* ZrTiSe4, 2D form, biaxial in-plane strain ε = +1.6%: GFN1-xTB (tight binding) density of states at the Fermi level 0.328 states/eV per atom, strain energy 2.651 meV/atom, average in-plane stress σ2D (+ tensile, − compressive) 0.705 N/m
* Tl2MnGeTe4 [I-42m], -2.4% biaxial strain in the (001) plane: PBEsol net magnetization 0.00 μ_B/atom
* In4N3As [Amm2]: LDA theoretical energy gap 0.00 eV
* Dy3EuZn5Si6 [Cmc21]: PBE+U a-axis length 4.188 Å, b-axis length 18.59 Å, lattice parameter c 15.25 Å
* wurtzite aluminum antimonide: GLLB-SC directional harmonic mean hole mass ⟨1/mh*⟩⁻¹ 0.262 m_e [experimental value: AlSb (F-43m): hole mass = 0.4 m_e (mean value)]
* PbMg2SeTe2 [Imm2], +2% uniaxial strain along [010]: SCAN volume 35.2 Å^3/atom
* Ba3SrZr2O8 [Amm2], +1.5% strain applied along the [001] axis: mBJ (remark: doubtful) conduction-band effective mass 0.64 m_e
* Sn4SSe3 [Pm]: vdW-DF2 (remark: doubtful) conduction-band effective mass 0.34 m_e
* Si2C [Fd-3m]: PET-OMat-S (machine-learned potential) heat of formation 0.68 eV/atom
* PtPd2 [P-3m1]: LAK density of states within about 0.2 eV of the Fermi energy 1.759 states/eV per atom, avg. Fermi velocity vF 3.200 10⁵ m/s
* MnFeNi2 [P4/mmm], -1% biaxial strain parallel to (001): RPBE density of states within about 0.4 eV of the Fermi energy 0.959 states/eV per atom, largest local spin magnetic moment μ_spin 3.146 μB, strain energy 1.582 meV/atom, mean in-plane normal stress in the tension-positive convention -2.153 GPa
* GeSb2Se4, 2D form: rev-vdW-DF2 (remark: doubtful) E_vac − E_VBM 5.04 eV